Simulation summary

NaB3H8 (space group Pmn21), (310) surface / r2SCAN+rVV10 / surface energy: 0.2 J/m2
orthorhombic Sr2Si (space group Pnma), (001) surface / r²SCAN / surface energy: 0.6 J/m2